Formula; Symmetry; Case; Method; Remark; Result
bond scission of adsorbed N(CH3)2 that gives CH3NCH2* and H* on rhodium (111); -; -; rev-vdW-DF2; -; "transition-state C–H bond length for the bond being broken 1.47 angstrom; transition-state imaginary-mode wavenumber with immobile slab atoms, sign dropped 790 cm-1; net QTAIM charge on the adsorbate in the transition state -0.17 e; ZPE correction to the forward barrier -0.12 eV"
reaction MoCp(CO)2(NO)* → Mo(CO)2(NO)* + (Cp)* on Mo(110) precovered with 1.1 (Cp) per nm²; -; 1.75 nm² surface supercell; RPBE//rev-vdW-DF2; "it may split as it lands; DFT didn't follow the whole path"; activation barrier relative to the adsorbed reactant 2.88 eV
gas-phase reaction Hf(NEt2)4 → Hf(NEt2)3 + NEt2; -; -; a collision-limit estimate on ωB97M(2)//PBE0-D3(BJ); not checked against measurements; "log10 of the upper limit to the high-pressure-limit rate constant (s⁻¹) at 200 °C -23.0; log10 of the upper limit to the high-pressure-limit rate constant (s⁻¹) at 300 °C -15.4; log10 of the upper limit to the high-pressure-limit rate constant (s⁻¹) at 400 °C -10.0"
free-standing ZrO2 slab (parent phase: non-polar orthorhombic Pbcn, orientation: (100), cation layers: 6); -; indexed with a = 5.0 Å, b = 5.6 Å, c = 5.2 Å, clean slab biaxially strained by +1.5%; r²SCAN+rVV10; "not checked against measurements; the Pbcn crystal isn't quite a minimum"; "tensile surface stress along the 5.26 Å in-plane lattice vector (compression negative) -3.61 N/m; surface stress σs perpendicular to the 5.26 Å cell vector (negative if compressive) -0.56 N/m; magnitude of the surface shear stress along the 5.26 Å cell edge 0.00 N/m"
bare Au(111); -; ordered monolayer of the thiol C4H10S (R-SH → RS* + ½ H2, R = butyl); optB88-vdW on rev-vdW-DF2 geometries; "not checked against measurements; without the metal adatoms that real thiolates bind; without the herringbone reconstruction; a small difference, which magnifies errors"; "energy change per molecule added on taking the packing density from 3.92 to 4.58 per nm² (negative if energy is released) -1.1 eV; energy change per molecule added on taking the packing density from 4.58 to 5.49 per nm² (negative if energy is released) 0.0 eV"
pristine NiAl(110); -; "C atom (in C4F4; bonded to F and 2 C) of reacted hexafluorobutadiene (split into 2 × F (on Al) and C4F4 (on Al and Ni)), coverage = 1.08/nm2"; r²SCAN ΔSCF on r²SCAN+rVV10 geometries; "its lab check passed, but had no case like this; other products may be lower"; Fermi-referenced C 1s XPS binding energy calibrated to a single measured peak 286.05 eV
alpha-quartz silica; -; complex formed by an O interstitial and a C substitutional on Si, charge +1, spin 1/2, about C1 symmetry, nucleus: Si with 4 O at 1.61 to 1.62 Å, 3.75 Å from the atom with the most spin; PBEsol on HSE06 geometries; -; spin density integrated over the atom's Voronoi cell 0.000 electrons
diamond cubic Si; Fd-3m; As on Si's site next to Zn on Si's site, charge +1, spin 1, about C3v symmetry, nucleus: Si with 3 Si at 2.33 to 2.35 Å and 1 Zn at 2.44 Å, 2.44 Å from the atom with the most spin, mean of 3 alike; DFT-HSE06; "the ground state is unsure; probably depends on the cell's size; the isotropic part lacks core polarization"; "weakest principal silicon-29 hyperfine coupling -12.9 MHz; ²⁹Si hyperfine parameter A2 (principal values ordered by magnitude) -14.1 MHz; ²⁹Si principal hyperfine coupling constant of largest magnitude -54.8 MHz"